Calculated properties

orthorhombic MgSiN2 in Pna21, point defect Se(N) (site 2 of 2), x_Se = 12.5% by HISS → calculated width of the largest electronic gap close to EF 2.217 eV, calculated ε(lowest unoccupied) − ε(highest occupied) 1.799 eV, net magnetic moment of the simulation cell (spin only) 1 Bohr magnetons, maximum spin magnetic moment on a single atom 0.082 Bohr magnetons [experimental value: undoped MgSiN2 (Pna21): band gap = 5.6 eV (X-ray emission and absorption)]
Sc4Hf3TaN8 in R-3m, point defect Zr(Hf), 1/6 substitution by r2SCAN (remark: doubtful) → substitution energy E_sub 0.04 eV
Ga7As5Sb2 in Imm2 by HSE06 → calculated width of the largest electronic gap close to EF 0.618 eV, calculated ε(lowest unoccupied) − ε(highest occupied) 0.618 eV
Y2VIr3 in R-3m, point defect Va(Ir)×, periodic cell with 24 atoms by r2SCAN+SOC → mean density of states in a window of roughly ±0.4 eV centred on EF 0.595 states/eV per atom
TiTaCo2Al2 in Pm by AM05 → calculated VBM–CBM gap 0.00 eV
ordered Ta0.75Nb0.25Co3 in P-6m2 by r2SCAN+rVV10 → mean density of states in a window of roughly ±0.4 eV centred on EF 0.858 states/eV per atom
Hf2TiNbSi8 in Pm by r2SCAN → a-axis length 7.192 Å, unit-cell edge length b 3.616 Å, c lattice constant 7.312 Å
RhO2 in Pa-3, (110) surface, 10.2 Å film by PBEsol → work function φ 5.57 eV
Mn3Fe4Co2Ni in Pmmm by r2SCAN → net spin moment 2.43 μ_B/atom
La2Pd2In in P4/mbm by PBEsol → mean density of states in a window of roughly ±0.4 eV centred on EF 0.656 states/eV per atom
(100)-oriented ordered Cd0.2Zn0.8S surface in Imm2, 5.8 Å thick by PBEsol → E_surf 0.53 J/m²
LiCaSb in Pnma, (001) surface, 12.3 Å film by PET-MAD-S 1.6 (machine-learned potential) → E_surf 0.78 J/m²
WNi3Zn2 in P4/mmm by PBEsol → C33 238.7 GPa, C44 134.8 GPa, Poisson's ratio (Voigt–Reuss–Hill average) 0.301, vL (polycrystal) 5.330 km/s, S-wave velocity of the polycrystalline material 2.843 km/s, Debye temperature from elastic constants 413.2 K
(001)-oriented VRh surface in P2/m, 19.5 Å thick by mBEEF (remark: doubtful: it includes the strain energy of another functional's geometry) → E_surf 2.54 J/m²
(110)-oriented tetragonal Zr2Cu surface, 11.3 Å thick by r2SCAN → work function φ 3.83 eV
LaAg2Zn2, (100)-cut slab, ≈8-Å-thick layer with the outermost Ag substituted by Hg, indices in the ordered crystal's lattice basis by HSE06 → work function φ 3.59 eV
NaLiMnBr2Cl2 in Pm by HSE06 → net spin moment 0.71 μ_B/atom
LaAu2Ge2 in I4/mmm, point defect Ag(Au), 1/10 substitution by OFR2 → mean density of states in a window of roughly ±0.4 eV centred on EF 0.292 states/eV per atom
ordered TiMoSe0.5Te3.5 in P3m1, point defect P(Te) (site 2 of 7), 1/21 substitution by r2SCAN+SOC → mean density of states in a window of roughly ±0.4 eV centred on EF 0.327 states/eV per atom
calcite-type AlBO3 in R-3c, point defect Ni(Al), 1/8 substitution by r2SCAN → net magnetic moment of the simulation cell (spin only) 3 Bohr magnetons, maximum spin magnetic moment on a single atom 1.991 Bohr magnetons
Hg2Zn5S6Se in P1, point defect V(Hg)× (next to 4 S), periodic cell with 28 atoms by LDA → calculated width of the largest electronic gap close to EF 1.032 eV, calculated ε(lowest unoccupied) − ε(highest occupied) 0.000 eV
Ca2SnS4 in Pbam, (100) surface, 14.1 Å film by PBEsol → ionisation energy 5.40 eV
Ba7Bi3O2 in I4/mmm, point defect B(i)×, 24-atom supercell, referenced to the pure elements by HSE06 (remark: doubtful: it includes the strain energy of another functional's geometry) → formation energy 2.01 eV
ordered Mg0.4Hg0.2Zn0.4Se in Cm, point defect O(i)×, 30-atom supercell, referenced to the pure elements by PBEsol → formation energy -0.59 eV
Ta2Pt9Ni in P4/mmm, point defect V(Ta)×, periodic cell with 24 atoms by PBEsol → mean density of states in a window of roughly ±0.4 eV centred on EF 0.976 states/eV per atom, spin polarization near the Fermi level -17.76 %, net magnetic moment of the simulation cell (spin only) 2.41 Bohr magnetons, maximum spin magnetic moment on a single atom 0.806 Bohr magnetons
Ca3Pt2Rh2Ge4 in Immm, neutral Ge vacancy (3-fold site), 33-atom cell by HSE06 → mean density of states in a window of roughly ±0.4 eV centred on EF 0.311 states/eV per atom
Ti5VGa6 in Immm by HSE06 → mean density of states in a window of roughly ±0.4 eV centred on EF 0.421 states/eV per atom
(100)-oriented BaPt3As surface in Cmcm, 12.7 Å thick by HSE12s → work function φ 3.59 eV
Hf2Si in I4/mcm by PBEsol → ΔHf -0.80 eV/atom [experimental value: formation enthalpy = -190 kJ/mol (298 K)]
BaMnCO3F2 in P63/m, point defect V(Mn)×, 48-atom supercell, referenced to the pure elements by r2SCAN+rVV10 → formation energy 3.42 eV
Sc4Ru3Si in P4/mmm, (110) surface, 6.9 Å film by HSE06 (remark: doubtful: it includes the strain energy of another functional's geometry) → E_surf 2.00 J/m²
AlCo15Si16 in R3 by HSE06 → calculated ε(lowest unoccupied) − ε(highest occupied) 0.000 eV